DFT results

At the RPBE ΔSCF on r2SCAN+rVV10 geometries level, a C atom (bonded to 2 H, C and S) of intact adsorbed BuSH on bare Pnma-NiSi(010) (shortest cell edge along b) (surface coverage 0.89 nm⁻²) (remark: its lab check passed, but had no case like this; the thin slab distorts; the surface is metastable, as it has a lower form; at best metastable, as a reacted form is lower) shows a core-level C 1s binding energy (from the Fermi level, calibrated to one measured line) of 285.38 eV.

At the transition-state theory with Eckart tunneling on r2SCAN-D4//ωB97X-D3(BJ) level, the gas-phase reaction of Rh(CH2CHCH2)(CO)2 with H2S giving the oxidative-addition product RhH(CH2CHCH2)(SH)(CO)2 (remark: the same calculation in ωB97M-V missed its lab check on rates; may be far slower at low pressure) shows a log10 of the rate constant in cm³ molecule⁻¹ s⁻¹ (100 °C, high-pressure limit) of -20.7, a log10 of the rate constant in cm³ molecule⁻¹ s⁻¹ (200 °C, high-pressure limit) of -19.2, a log10 of the rate constant in cm³ molecule⁻¹ s⁻¹ (300 °C, high-pressure limit) of -18.2 and a log10 of the rate constant in cm³ molecule⁻¹ s⁻¹ (400 °C, high-pressure limit) of -17.4.

At the optB88-vdW//rev-vdW-DF2 level, BH3* → BH2* + H* on Ru(10-15) with 2.4 Me-amd per nm² (1.69 nm² cell, Me-amd: N,N'-dimethylacetamidinate) (remark: the same calculation in rev-vdW-DF2 missed its lab check on clean surfaces' barriers; any barrier to entering the layer is left out) shows an energy of the transition state relative to the gas-phase reactant of -2.35 eV.

According to harmonic transition-state theory on optB88-vdW//rev-vdW-DF2, the reaction Ni(CH3NC(CH3)NCH2)(Me-amd)* → Ni(Me-amd)* + CH3NC(CH3)NCH2* on Al-terminated NiAl(100) (Me-amd: N,N'-dimethylacetamidinate) (remark: the same calculation in rev-vdW-DF2 missed its lab check on barriers; an earlier saddle may be higher) has a log10 of the forward rate constant in s⁻¹ (200 °C) of 2.6, a log10 of the forward rate constant in s⁻¹ (300 °C) of 4.2, a log10 of the forward rate constant in s⁻¹ (400 °C) of 5.4 and a log10 of the backward rate constant in s⁻¹ (300 °C, per site at unit coverages) of -0.2.

At the r2SCAN+rVV10 level, an isolated Sn adatom at the B-type step (triangular microfacet) on Au(111) (remark: this method missed its lab check on metal adatoms) shows an adsorption energy at the step's foot, from the free atom (negative if bound) of -4.410 eV.

According to r2SCAN+rVV10, the reaction SiMe3* → SiMe2* + Me* (further dissociation; following SiMe3(NMe2) → SiMe3* + NMe2*; the grafted Si is bonded to one Rh of the surface) on unpassivated Rh(111) surface (0.99 nm² slab cell) (remark: r2SCAN+rVV10's magnetism here may be an artefact) has a Si-C distance at the transition state (a bond that the reaction breaks) of 2.06 Å and a lower bound on the transition state's imaginary frequency of 121 cm-1.

According to r2SCAN+rVV10, Mg dopant on the Hf site at the 180° (100) domain wall in orthorhombic Pca2_1 HfO2 (no sign change of the tetragonal X2⁻ mode, polar layers in register, net charge -2, defect at fractional position (0, 0, 0) of the nonpolar parent, wall area 51 Å² per defect, wall migration by the shift-inside path (O stays in its cation tetrahedron)) (remark: not checked against measurements; depends on the cell's width) has a barrier for the same area of wall without the defect of 0.308 eV.

According to r2SCAN, an O atom (bonded to 3 Zn; 3.15 Å from the defect) at an O vacancy (charge 0; the missing O was bonded to 1 Ga and 2 Zn; nearest metals Ga at 1.5 Å, Zn at 1.6 Å, Zn at 1.8 Å, Zn at 2.9 Å and Zn at 3.8 Å) in amorphous gallium zinc oxide with an atomic Ga:Zn ratio of 1:1 (remark: not checked against measurements; a learned potential made the glass; with the core hole its sign may differ) has an initial-state O 1s binding-energy shift (relative to its element's mean in the defect-free film) of -0.67 eV and an initial-state O 1s binding-energy shift (relative to the same atom without the defect) of 0.13 eV.

At the r2SCAN level, TiO2 (I41/amd) (anatase, shearing (011) planes in the [100] direction, other stresses allowed to relax) shows a distance between the Ti-O neighbours that the load stretches most (at 14% shear strain) of 1.993 Å, a distance between the Ti-O neighbours that the load stretches most (at 14.9% shear strain) of 1.997 Å, a distance between the Ti-O neighbours that the load stretches most (at 15.3% shear strain) of 2.003 Å, a distance between the Ti-O neighbours that the load stretches most (at 15.8% shear strain) of 2.012 Å and a distance between the Ti-O neighbours that the load stretches most (at 17.5% shear strain) of 2.006 Å.

At the HSE06 on r2SCAN geometries level, an O atom (bonded to 3 In and 1 Zn at 2.10 to 2.12 Å) in amorphous indium zinc oxide with an atomic In:Zn ratio of 5:1 (pristine structure from quench run 4) (remark: such values missed their lab check; a learned potential made the glass) shows a quadrupole coupling C_Q of ¹⁷O of 3.18 MHz.

According to r2SCAN with half a core hole, an O atom (neighbours Ga at 1.88 Å (which has 6 O), In at 2.19 Å (6 O), In at 2.20 Å (6 O)) in In-Ga-Zn oxide (amorphous, 3:2:1 metal atomic ratio) (quenched, defect-free, sample ID 5, 1 eV broadening applied, energy calibrant: measured ZnO peak) (remark: not checked against measurements; a learned potential made the glass) has a peak cross-section of the O K-edge absorption (1st of 3 peaks) of 0.95 Mb, a peak cross-section of the O K-edge absorption (2nd of 3 peaks) of 1.08 Mb and a peak cross-section of the O K-edge absorption (3rd of 3 peaks) of 0.72 Mb.

At the r2SCAN level, an O atom (bonded to 1 In and 2 Zn; 3.35 Å from the defect) at an O vacancy holding two H (charge +2; as one H on metal and a hydroxyl; the missing O was bonded to 4 In; nearest metals In at 1.9 Å, In at 2.4 Å, In at 2.5 Å, In at 2.9 Å and Zn at 3.5 Å) in amorphous indium zinc oxide with an atomic In:Zn ratio of 2:1 (remark: such values missed their lab check; a learned potential made the glass) shows a quadrupole coupling C_Q of ¹⁷O of -1.96 MHz and a field-gradient asymmetry η of 0.69.

According to harmonic transition-state theory on RPBE//rev-vdW-DF2, the dissociation of Mo(NH3)(PF3)2* into Mo(PF3)2* and NH3* on Mo/N-terminated β-Mo2N(001) has a log10 of the forward rate constant in s⁻¹ (200 °C) of 8.7, a log10 of the forward rate constant in s⁻¹ (300 °C) of 9.5 and a log10 of the forward rate constant in s⁻¹ (400 °C) of 10.0.

At the r2SCAN+rVV10 level, the etch step (*O)2Si(OH)2 + H2O(g) → (*O)Si(OH)3 + *OH (H2O breaking the Si-O back bond; once the site has reacted with 1 H2O) on SiO2 (amorphous, free surface OH: 1.4 nm⁻²) (Si site, reactant r(Si-O) = 1.61, 1.63, 1.63, 1.64 Å, rupture of the 1.61 Å bond, A_cell = 1.45 nm²) (remark: one patch of a glass that a learned potential made; one site of one small amorphous model; the surface is metastable, as it has a lower form; charges from the smooth valence density) shows a total Bader charge of the atoms that came from the gas (with the products adsorbed) of -0.14 e.

According to HSE06, a C–Si defect pair (C_O–Si_Hf) in ferroelectric orthorhombic HfO2 (q = +1, S = 1/2, 4-fold coordinated O site with a mean Hf–O distance of 2.18 Å, approximate C1 symmetry) (remark: the electron may be partly the host's own) has a net spin on all the C atoms of 0.72 electrons, a net spin on all the Hf atoms of 0.04 electrons, a net spin on all the O atoms of 0.21 electrons and a net spin on all the Si atoms of 0.02 electrons.

According to HSE06 on r2SCAN+rVV10 geometries, polar orthorhombic (Pca21) HfO2 with Sn on 6.25% of the cation sites (clamped to the polar phase's (111) plane at -2% biaxial strain, in its own lowest orientation, one quasi-random Hf30Sn2O64 cell) (remark: not checked against measurements) has a highest filled level relative to the polar Pca21 film's (aligned at the anions) of 0.00 eV and a lowest empty level relative to the polar Pca21 film's (aligned at the anions) of 0.00 eV.